At the rev-vdW-DF2//r²SCAN+rVV10 level, the reaction SnH4(g) → SnH3* + H* (dissociative adsorption) at two neighbouring atoms of a step's edge (bare Si and bare Si) on otherwise H-terminated Si(001)-(2×1) with nonrebonded SB steps (4.73 nm² slab cell) (remark: r2SCAN+rVV10 missed its lab check on barriers; a barrierless path may exist; a spin crossing wasn't calculated; its electronic state is in doubt) shows an Ea from the adsorbed state of -0.03 eV, an ETS − E(separated reactants) of -0.27 eV, a reverse barrier of 2.31 eV and an overall activation energy, largest rise from any state to a later one of 0.00 eV.